At the optB88-vdW on rev-vdW-DF2 geometries level, an ordered monolayer of the phosphonic acid C18H39O3P (R-PO(OH)2 → RPO3* + H2, R = octadecyl) on bare Mo(110) (4.77 molecules per nm², 1 per cell) (remark: not checked against measurements) shows a grafting energy per molecule from the vapour onto the ungrafted surface (favourable when negative) of -5.39 eV.
According to HSE06-D3//r2SCAN+rVV10, HfI4 adsorbed on α-cristobalite SiO2(101) with 4.9 single silanols per nm² (coverage 0.61 per nm², intact) (remark: the same calculation in r2SCAN+rVV10 missed its lab check) has an adsorption energy E_ads (negative = exothermic) of -1.32 eV.
According to ωB97M-V with measured sublimation enthalpies and rev-vdW-DF2's formation energy of the solid, the reaction [NiCl2]2(g) + 7/5 Si2H6(g) → Ni2Si(s) + 2/5 SiHCl3(g) + 7/5 SiCl2(g) + 4 H2(g) (remark: this method missed its lab check) has an enthalpy of reaction at 298 K of -4.37 eV.
At the HSE06 on r2SCAN geometries level, a Zn atom (neighbours O at 1.87, 1.95, 1.97 and 2.12 Å; nearest metal Zn at 2.87 Å; 4.55 Å from the defect) at interstitial H (charge 0; as H on metal; nearest metals In at 1.9 Å, Ga at 2.5 Å, In at 3.0 Å, Zn at 3.2 Å and In at 3.3 Å) in amorphous mixed oxide of indium, gallium and zinc in the atomic proportions 2:1:1 (remark: a learned potential made the glass; the structure isn't a minimum in HSE06; the isotropic part lacks core polarization; this form is never the stable one in HSE06) shows an isotropic ⁶⁷Zn hyperfine coupling constant of -5.5 MHz, a principal value of A(⁶⁷Zn) with the smallest magnitude of -3.7 MHz, a ⁶⁷Zn hyperfine principal value (intermediate in magnitude) of -6.1 MHz and a largest-magnitude principal value of the ⁶⁷Zn hyperfine tensor of -6.7 MHz.
According to rev-vdW-DF2, the elementary step *EtCp + *O → *cyclo[C(CH2CH2)CHCHCHCH] + *OH over Ru(10-11) (remark: not checked against measurements) has a ΔE of reaction with adsorbates at infinite separation of 0.28 eV.
At the r2SCAN+SOC level, CaPtSi (space group P213) (structure optimized with r2SCAN) shows a ρ₀ × λ, isotropic constant electron mean free path of 38.8 ×10⁻¹⁶ Ω m².
At the HSE06 level, Mo on Si's site in 4H-SiC (space group P63mc) (in its lowest form at each charge) (remark: not checked against measurements) shows a change in defect formation energy at -1.5% volumetric strain under hydrostatic deformation, charge state +2, Fermi level at the VBM of 111 meV, a change in defect formation energy at +1.5% volumetric strain under hydrostatic deformation, charge state +2, Fermi level at the VBM of -107 meV, a change in defect formation energy at -2% biaxial strain in the (001) plane for charge state +2, with the Fermi level at the VBM of 445 meV, a change in defect formation energy at +2% biaxial strain in the (001) plane for charge state +2, with the Fermi level at the VBM of -126 meV, a formation energy at -1% strain under [100] uniaxial stress relative to the unstrained crystal, charge state +2, energetically most favourable orientation, Fermi level at the valence band maximum of 190 meV and a formation energy at +1% strain under [100] uniaxial stress relative to the unstrained crystal, charge state +2, energetically most favourable orientation, Fermi level at the valence band maximum of 9 meV.
At the DD-PBE0 level, a substitutional fluorine impurity (F_O) in amorphous InGaZnO4 (O site with Ga–O = 1.83 Å and In–O = 2.11, 2.18, 2.27 Å before defect formation, EF = E_CBM, chemical potentials from ½F2 and ½O2) (remark: a learned potential made the glass; not checked against measurements; one site in one model; includes a lasting rearrangement of the glass) shows an E^f (q = -1) of 0.70 eV.
At the r2SCAN level, a Ga atom (bonded to 4 O; 3.27 Å from the defect) at an O vacancy (charge 0; the missing O was bonded to 1 In and 2 Zn; nearest metals Zn at 1.6 Å, Zn at 1.7 Å, In at 1.9 Å, Zn at 3.0 Å and Zn at 3.0 Å) in amorphous mixed oxide of indium, gallium and zinc in the atomic proportions 1:3:6 (remark: not checked against measurements; a learned potential made the glass; with the core hole its sign may differ) shows a Ga 1s binding energy shift in the initial-state approximation, relative to the Ga mean in the pristine film of -0.11 eV and an initial-state Ga 1s core-level binding energy shift relative to the same atom in the defect-free structure of 0.16 eV.
At the rev-vdW-DF2 level, an adlayer of CHC on Si-terminated tetragonal WSi2(112) (1.24 nm² cell) (remark: the surface itself rearranges) shows a WF at 6.4 per nm² of 3.94 eV, an average net Bader charge on each adsorbate at 6.4 nm^-2 of -2.23 e, a WF at 8.0 per nm² of 4.14 eV, an average net Bader charge on each adsorbate at 8.0 nm^-2 of -1.85 e, a WF at 8.8 per nm² of 3.90 eV and an average net Bader charge on each adsorbate at 8.8 nm^-2 of -1.87 e.
At the RPBE level, interstitial N at the 1/2⟨111⟩ screw dislocation in Fe (space group Im-3m) (Burgers vector 1/2⟨111⟩, line along ⟨111⟩, one defect per 7.4 Å of line) shows a shortest interatomic distance to N at the core of 1.83 Å, a q_Löwdin(N) at the dislocation core of -0.88 e, a distance r from the core center, most stable site of 3.1 Å and an excess Voronoi volume of its most stable site in the clean dislocation core of 2.6 %.
According to HSE06, interstitial C near the interface of SiO2 on 4H-SiC(11-20) (0.9 Å into the amorphous SiO2 from interface 1, bonded to 1 C + 2 Si at charge +2, bonded to 1 C + 2 Si at charge -2) (remark: one site in one model; includes a wider rearrangement of the stack; the defect moves or rebonds away from this site; not converged with the cell's size; this method missed its lab check) has an effective correlation energy U (negative for negative-U behavior), charge state -1 of 0.46 eV.
According to r2SCAN+rVV10//rev-vdW-DF2, CHCCCHCHC* dissociation into CCHCHC* and CHC* on Rh(211) (remark: not checked against measurements; the slab's lower magnetic state isn't used) has a ΔE of reaction with adsorbates at infinite separation of -0.87 eV.
At the PBE0-D3(BJ)//ωB97X-D3(BJ) level, gaseous C2F (name: fluoroethynyl radical) shows an adiabatic ionisation energy of 11.06 eV.
At the r2SCAN ΔSCF level, a Ga atom (with a share of the trapped electrons; neighbours O at 1.88, 1.91, 1.98 and 2.15 Å; nearest metal In at 2.79 Å; 3.64 Å from the defect) at interstitial H (charge -1; as a hydroxyl; nearest metals Zn at 2.5 Å, Zn at 2.5 Å, Zn at 2.5 Å, Ga at 3.2 Å and Ga at 3.2 Å) in amorphous mixed oxide of indium, gallium and zinc in the atomic proportions 1:2:1 (remark: not checked against measurements; a learned potential made the glass; metals trap two of the electrons, and in HSE06 such forms are almost never as stable as charge +1; includes a lasting rearrangement of the glass; without the cell's charged background, about 0.2 eV higher per unit of positive charge) shows a Ga 2p binding energy relative to the average for gallium in the defect-free film of -0.36 eV.
According to HSE06-D3(BJ)//r2SCAN+rVV10, the reaction O-H* + Hf(MeCp)2Me(OMe) → O-Hf(MeCp)2Me* + MeOH (Hf(MeCp)2Me(OMe) = methoxo(methyl)bis(methylcyclopentadienyl)hafnium) at a full inhibitor layer of bis(dimethylamino)dimethylsilane (bound by SiMe2(NMe2)2 + H* → SiC4H12N* + C2H7N; 1.7 per nm²) on amorphous HfO2 with 6.7 OH/nm² (1.19 nm² of surface per supercell) (remark: not checked against measurements; a product has no bond to the surface, and might desorb; a surface atom is drawn up, over an unknown barrier; one patch of a glass that a learned potential made) has an energy of the adsorbed products relative to the separated reactants of 0.48 eV and an overall reaction energy, separated reactants to separated products of 1.47 eV.
At the PBEsol + Boltzmann transport with a constant mean free path level, B20 RhGe (space group P213) (r2SCAN structure) (remark: the same calculation in r2SCAN missed its lab check; the mean Hall coefficient's sign depends on the scattering that is assumed) shows a weak-field ordinary Hall coefficient at 295 K of 18.4 ×10⁻¹⁰ m³/C.
According to RPBE on rescaled r2SCAN geometries, the Ti_Cu + C_i defect complex in copper (space group Fm-3m) (108-site supercell, pair separation 1.93 Å, 4 common host neighbors, C coordinated by 5 Cu) (remark: not checked against measurements) has a binding energy (positive for attraction) of 0.866 eV.
At the rev-vdW-DF2 level, a 3-atom Pd cluster on graphene (lowest form found, unreacted with the surface) (remark: the same calculation in r2SCAN+rVV10 missed its lab check) shows an Eb/n relative to isolated adatoms (positive = attractive) of 0.45 eV, an adatom detachment energy (one atom, final state an isolated adatom) of 0.80 eV, a per-atom energy with the bulk metal as zero of 2.25 eV and an energy released per atom on forming the adsorbed cluster from free gas-phase atoms (positive if exothermic) of 1.77 eV.
According to ωB97X-D3(BJ), the transition state of the gas-phase silylation Rh(acac)(cod) + Si2H6 → Rh(SiH3)(cod) + SiH3OC(CH3)(CHC(CH3)(O)) (singlet path, step 2 of 2; acac: acetylacetonate, cod: 1,5-cyclooctadiene) has a magnitude of the imaginary wavenumber of 142 cm⁻¹, a Rh–Si bond length (additional bond between the reactants) of 2.60 Å, a MBO(Rh–Si) for the additional bond between reactants 1 and 2 of 0.44 and a Hirshfeld partial charge summed over the first reactant's atoms of 0.17 e.
Measurements on InP (F-43m) find a defect level above the valence band of 0.057 eV (for Cd, acceptor) and a defect level above the valence band of 56 meV (for Cd, acceptor). According to HSE06 + a hydrogenic model with r2SCAN's band mass, a substitutional Cd impurity at the In site in indium monophosphide (remark: not checked against measurements) has a (1-/0) CTL above the VBM of 0.04 eV and a (1-/0) CTL below the CBM of 1.37 eV.
At the PBE0-D3(BJ)//ωB97X-D3(BJ) level, the gas-phase dissociative ionization e⁻ + HfCp(OMe) → Hf(OMe) + Cp⁺ + 2 e⁻ (remark: not checked against measurements) shows a thermochemical onset at 0 K of 12.54 eV.
At the rev-vdW-DF2 level, the band of the rock of CH3 bonded to N (mixed with the Hf-N stretch of N bonded to two C and Hf; the 3rd highest in wavenumber of 3 such; one mode per cell) at the reacting site after the step N-H* + Hf(NMe2)4 → N-Hf(NMe2)3* + HNMe2 on (NH2 + H)/AlN(10-10) at full coverage (one NH2 atop each surface Al, one H atop each surface N) (computational cell 0.9 nm² in area) (remark: not checked against measurements; the product may have lower forms) shows an infrared intensity per cell for polarization perpendicular to the surface of 4.3 km/mol.
At the PBEsol level, B33 ZrNi (space group Cmcm) (r2SCAN structure, axes a < c < b) (remark: the lattice has imaginary phonons at 295 K in one or more functionals) shows an a-axis ρ₀λ figure of merit in the constant-mean-free-path approximation of 12.4 ×10⁻¹⁶ Ω m², a ρ₀λ product along b (constant mean free path approximation) of 15.9 ×10⁻¹⁶ Ω m², a ρλ along the c axis at constant λ of 19.0 ×10⁻¹⁶ Ω m² and a ρ0λ from the directionally averaged conductivity in the constant-mean-free-path approximation of 15.3 ×10⁻¹⁶ Ω m².